Within r2SCAN+rVV10, Tl4Sn3Se5 [P-3m1] is found to have a magnetic moment of 0.00 μ_B/atom.

Within PBEsol, Reuss's bound at 300 K, Tc3As7 [Im-3m] is found to have a PBEsol-calculated K<sub>Reuss</sub> at room temperature of 159.8 GPa.

Ca<sub>2</sub>Pd<sub>2</sub>CuGe<sub>3</sub> [Amm2] was studied in r2SCAN meta-GGA, where its magnetic moment equals 0.00 μ_B/atom.

Within DFT (PBE), Zr2IrCu [Fm-3m] is found to have a calculated E<sub>g</sub> of 0.00 eV.

Within r2SCAN meta-GGA, TlInS2 [R-3m] is found to have a magnetic moment of 0.00 μ_B/atom.

Within r2SCAN+rVV10, K<sub>8</sub>Li<sub>6</sub>Be<sub>6</sub>GeF<sub>30</sub> [P3] is found to have a volume per atom of 15.4 Å³ per atom.

ScNiP [F-43m] was studied in r2SCAN+rVV10, where its magnetic moment equals 0.00 μ_B/atom.

Within rev-vdW-DF2, GeMoAsTe<sub>2</sub> [P-3m1] is found to have a heat of formation of -0.12 eV atom⁻¹.

Within r2SCAN meta-GGA, Zn<sub>2</sub>AuAlSe<sub>4</sub> [I-4] is found to have a heat of formation of -0.70 eV atom⁻¹.

CaPtCd [P-62m] was studied in r2SCAN meta-GGA, where its phonon-limited resistivity at room temperature along the most conductive direction (r2SCAN) equals 9.91 μΩ cm, its maximum-to-minimum directional resistivity ratio from the r²SCAN functional equals 1.37, its ρ<sub>ph</sub>(77 K) from Ziman's formula with r2SCAN equals 2.14 μΩ cm, its r2SCAN phonon-limited TCR at room temperature equals 0.35 % per K, its Drude transport lifetime τ<sub>tr</sub> at room temperature equals 22.1 fs and its r2SCAN plasma frequency equals 4.51 eV.

NiMnIn<sub>2</sub>O<sub>6</sub> [R3] was studied in r2SCAN+U, where its heat of formation equals -1.75 eV atom⁻¹.

Ba4PtHg3 [Im-3m] (wavelength: 800, thickness: 10) was studied in DFT (PBEsol), where its smallest eigenvalue of the plasma frequency tensor equals 4.68 eV, its reflectance (800 nm) equals 64 %, its localized surface plasmon resonance quality factor −ε<sub>1</sub>/ε<sub>2</sub> at 800 nm equals 0.73, its CIE L* equals 75, its CIELAB a* equals -7 and its b* component in CIE L*a*b* color space equals -3.

Within r2SCAN+D4, Cd<sub>4</sub>Te<sub>6</sub>O<sub>13</sub>Cl<sub>6</sub> [P-1] is found to have an ε(0) of 23.0.

BiScO<sub>4</sub> [Cmmm] (start: r²SCAN) was studied in GW (G0W0@r2SCAN), where its calculated E<sub>g</sub> equals 1.92 eV.

KTlCl<sub>2</sub> [P4/mmm] was studied in r2SCAN meta-GGA, where its high-frequency dielectric constant ε<sub>∞</sub> (r2SCAN) equals 3.60.

Within DFT-LDA, NbSeS [P6<sub>3</sub>mc] is found to have a heat of formation of -1.03 eV atom⁻¹.